La2Pd4P3 (C2, monoclinic), neutral palladium monovacancy (4-fold site), periodic cell with 36 atoms by DFT-r2SCAN => density of states within about 0.4 eV of the Fermi level 0.265 states/eV per atom
Cr17SiAl9 (I4mm, tetragonal) by GAM => density of states within about 0.4 eV of the Fermi level 0.821 states/eV per atom